Computed values

Ti3Ge in Pm-3m, #221, partner: Zn(0001) by r2SCAN => W_adh with Zn(0001) (DFT, r²SCAN) 2.05 J m⁻²